| formula | symmetry | system | theory | calculated E_gap [eV] |
|---|---|---|---|---|
| BaCa3Se4 (110) | P4/mmm | film thickness 6.1 Å | HSEsol | 3.03 |
| Sc2MoO6 | P4_2/mnm | - | r2SCAN+D3(BJ)-ATM | 2.15 |